Simulation summary

When the reaction Al-O + HCl → Al-Cl + H-O of one molecule with one Al-O bond in vitreous Al2O3 (for cleavage of one 1.76 Å bond chosen for its low final-state energy, with attack on Al bound to 4 O and the leaving O bridging 3 Al at 97° and 128° to the cleaved bond) is calculated with r2SCAN on r2SCAN+rVV10 geometries (remark: the same calculation in r2SCAN+rVV10 missed its lab check on reaction energies; a learned potential made the glass; other bonds change too; the search is unsure in glasses with a metal; the molecule splits at another bond first; the attacked bond doesn't fully break), the net reaction energy E_rxn (reference: molecule in vacuum and empty glass matrix, negative values favorable) is -0.11 eV.